Formula  System  Theory  Remark  Result
the reaction Ru(C2H5)Cp(CO)2* → RuCp(CO)2* + C2H5* on Ru(0001) precovered with 3.8 NH per nm²  1.59 nm² cell  RPBE//rev-vdW-DF2  -  energy of the activated complex relative to the reactant in the gas phase 1.06 eV; ΔEa,app (covered − clean), with gas-phase reference states 0.76 eV
H-transfer step from adsorbed CH₄ to the Rh(211) surface, CH₄* → CH₃* + H*  -  RPBE//rev-vdW-DF2  -  energy of the activated complex relative to the reactant in the gas phase 0.70 eV
reaction MoCp(CO)2(NO)* → MoCp(CO)2* + NO* on Mo(110) precovered with 1.1 (Cp) per nm²  1.75 nm² cell  r2SCAN+rVV10//rev-vdW-DF2  the same calculation in rev-vdW-DF2 missed its lab check on clean surfaces' barriers; only an estimate, as no saddle converged  energy of the activated complex relative to the reactant in the gas phase -6.30 eV
elementary step SiF₃CH₃* → SiF₂CH₃* + F* on Si-terminated MoSi₂(112) (tetragonal phase) at an initial F* coverage of 14.5 nm⁻²  1.24 nm² cell  r2SCAN+rVV10//rev-vdW-DF2  the same calculation in rev-vdW-DF2 missed its lab check on clean surfaces' barriers; the layer has a lower arrangement that the search missed; the surface itself rearranges; counts from the reactant's rearranged layer; the top may be too high, as its layer is in a higher form than the reactant's; may include a further rebuilding of the surface  energy of the activated complex relative to the reactant in the gas phase 2.09 eV; ΔEa,app (covered − clean), with gas-phase reference states 1.45 eV
SiI₃N(CH₃)₂* → N(CH₃)₂* + SiI₃* on the Si-terminated C49-TiSi₂(021) surface (a < c < b)  -  RPBE//rev-vdW-DF2  only an estimate, as no saddle converged  energy of the activated complex relative to the reactant in the gas phase 1.95 eV